Calculated properties

- Y$_{2}$PdCuAl$_{4}$ (#38): DFT (r2SCAN) states at the Fermi level per eV per atom of its element (Y 4d) 0.49, states at the Fermi level per eV per atom of its element (Pd 4d) 0.088, states at the Fermi level per eV per atom of its element (Cu 3d) 0.060, states at the Fermi level per eV per atom of its element (Al 3p) 0.18
- La$_{2}$RhCuAu (#11): DFT (r2SCAN) electrons per atom (filled shells, Cu 3d) 9.7, band centre from the Fermi level (filled shells, Cu 3d) -2.68 eV, electrons per atom (filled shells, Au 5d) 9.6, band centre from the Fermi level (filled shells, Au 5d) -4.99 eV
- Mn$_{2}$Sn$_{3}$O$_{8}$ (#12): hybrid DFT (HSE06) computed least direct gap 2.13 eV, computed band gap with spin-orbit coupling 2.13 eV
- Sc3Zn4Al2 (C2/m): DFT (r2SCAN) electrons per atom (filled shells, Sc 3d) 2.1, band centre from the Fermi level (filled shells, Sc 3d) -1.65 eV, electrons per atom (filled shells, Zn 3d) 9.9, band centre from the Fermi level (filled shells, Zn 3d) -7.42 eV, electrons per atom (filled shells, Al 3p) 3.2, band centre from the Fermi level (filled shells, Al 3p) -2.55 eV